Calculated properties

We ran v2-sregTM on VHfTaS6 (R3, #146) (using the VHfTaSe6 cell parameters) and found that its net moment is 0.22 μB per atom.
When MnGaGe (P4/nmm, #129) ((001) biaxial strain, ε = +3.6%) is calculated with rSCAN, the net moment is 1.03 μB per atom. Experimentally, unstrained MnGaGe (Cu2Sb type, P4/nmm) has a saturation moment per atom of 0.553 μB.
We ran optPBE-vdW on BaCoSe2O8 (R-3) (spins parallel) and found that its net moment is 0.25 μB per atom.
When TiCo4Ir (F-43m, #216) is calculated with PBEsol, the net moment is 0.98 μB per atom.